* Hf3CaS6 (R-3): r2SCAN+rVV10 magnetic moment per atom 0.00 μB per atom
* Sn2SeS (Pmc21): r2SCAN+rVV10 magnetic moment per atom 0.00 μB per atom